Computed values

| crystal | symmetry | system | theory | remark | result |
|---|---|---|---|---|---|
| AlH2(EtCp) adsorbed on Al/Ru-terminated RuAl(110) | - | - | optB88-vdW//rev-vdW-DF2 | the same calculation in rev-vdW-DF2 missed its lab check on binding energies; an adsorbate's ring lies on the surface, and has nearly left its metal | ΔG_ads (harmonic approximation, 200 °C, 10 Pa) -2.70 eV; ΔG_ads (harmonic approximation, 300 °C, 10 Pa) -2.38 eV; ΔG_ads (harmonic approximation, 400 °C, 10 Pa) -2.07 eV |
| adsorbate-free Co(0001) | - | C atom (bonded to H and 2 C, and to Co of the surface; one of 3 alike) of intact adsorbed benzotriazole, coverage 1.19 per nm² | r2SCAN ΔSCF on r2SCAN+rVV10 geometries | its lab check passed, but had no case like this | C 1s binding energy (referenced to the Fermi level, calibrated to one measured line) 284.59 eV |
| rutile SnO2 | P42/mnm | As-for-O substitution (As_O), charge +3, As relaxed off the site, like an interstitial beside a vacancy | GGA-PBEsol | - | d(As–Sn) for the 2nd–3rd closest Sn neighboring As or its starting site 3.10 Å; spring constant for stretching between arsenic and each of the 2nd through 3rd closest tin atoms adjacent to it or to its initial position 1.7 eV/Å²; arsenic–oxygen separation for the 4th closest O in the combined coordination environment of As and its unrelaxed site 3.66 Å; k_stretch(As–O) for the 4th closest O to As among those adjacent to it or to its initial site -0.2 eV/Å² |
| reaction Si2Cl6* → 2 SiCl3* on Si-terminated PtSi(011) (axes b < a < c) precovered with 3.8 PF3 per nm² | - | 1.58 nm² cell | r2SCAN+rVV10//rev-vdW-DF2 | the same calculation in rev-vdW-DF2 missed its lab check on clean surfaces' barriers; the layer has a lower arrangement that the search missed; the surface itself rearranges; only an estimate, as no saddle converged | activation barrier relative to the adsorbed reactant 0.97 eV; Ea,app (from the gas-phase reactant) 0.41 eV |
| the reaction (CH3)2NNH2* → CH3N(CH2)NH2* + H* on Rh(111) precovered with 2.5 Me-amd per nm² | - | 1.57 nm² cell, Me-amd: N,N'-dimethylacetamidinate | harmonic transition-state theory on r2SCAN+rVV10//rev-vdW-DF2 | the same calculation in rev-vdW-DF2 missed its lab check on clean surfaces' barriers; the slab's lower magnetic state isn't used; may be too fast, as any rise to the separated fragments isn't counted | 200 °C forward rate constant, log10(k/s⁻¹) 7.5; 300 °C forward rate constant, log10(k/s⁻¹) 8.4; 400 °C forward rate constant, log10(k/s⁻¹) 9.1 |
| 4H-SiC | P63mc | C on Si's site next to Mg on Si's site, in its lowest form at each charge | HSE06 hybrid DFT | the spin is unsure; not checked against measurements | change in defect formation energy at -1.5% volumetric strain under hydrostatic deformation, charge state 0 56 meV; change in defect formation energy at +1.5% volumetric strain under hydrostatic deformation, charge state 0 -63 meV; change in defect formation energy at -2% biaxial strain in the (001) plane for charge state 0 139 meV; change in defect formation energy at +2% biaxial strain in the (001) plane for charge state 0 -311 meV; change in defect formation energy at -1% strain under uniaxial stress along [100] for charge state 0, most favorable orientation -77 meV; change in defect formation energy at +1% strain under uniaxial stress along [100] for charge state 0, most favorable orientation -119 meV |
| Al diffusion along the Σ13 (510)[001] symmetric tilt grain boundary in fcc Cu | - | - | GGA-PBEsol | the same calculation in r2SCAN missed its lab check | Al_Cu–V_Cu pair migration barrier along [001] 0.82 eV; Al_Cu–V_Cu pair migration barrier along [1-50] 1.64 eV; Em^[001] (Al interstitial/interstitialcy) 0.55 eV |
| wurtzite GaN | - | defect pair of a B-for-Ga substitution and an As-for-N substitution (B_Ga–As_N), charge +1, Cs symmetry, local vibrational mode: the 7th highest of 7, in a phonon gap | r2SCAN meta-GGA | its lab check passed, but had no case like this | harmonic wavenumber ν̃ 384 cm-1; harmonic wavenumber ν̃ after ¹¹B → ¹⁰B isotope substitution of the defect boron atom 388 cm-1; harmonic vibrational frequency with one ¹⁴N atom 1.58 Å from the defect's B replaced by ¹⁵N 380 cm-1 |
| one nitrogen atom on free-standing monolayer hexagonal BN with a B monovacancy whose 3 surrounding atoms are replaced by O | - | - | r2SCAN+rVV10 | not checked against measurements | further energy gain over its best ordinary site (at a site where it displaces an atom of the sheet, at coarser settings) 0.56 eV |
| PtAl2 | Fm-3m | Mo on Pt's site | PBEsol on r2SCAN geometries | not checked against measurements | Mo impurity formation energy, referenced to bulk Mo and bulk Pt 4.44 eV |
| ZrO2:(Mg,Mo) in the polar Pca2₁ phase, on 6.25% and 6.25% of cation sites respectively | - | stress-free, one quasi-random Zr28Mg2Mo2O64 cell, uniform polarization reversal with the polar and spacer layers swapping roles | r2SCAN+rVV10 | the band's highest image may be no saddle; another path to the same state is lower | volume per cation site at the transition state 36.22 Å^3; calculated energy gap (at the transition state) 2.64 eV |
| wurtzite AlN | P63mc | Mg on Al's site next to Ti on Al's site, charge +1, spin 1/2, about Cs symmetry, nucleus: Mg with 4 N at 1.98 to 2.21 Å, part of the defect, 2.21 Å from the atom with the most spin | r2SCAN on HSE06 geometries | - | e²qQ/h for ²⁵Mg 17.6 MHz; integrated spin magnetization in the atom's Voronoi volume 0.023 electrons |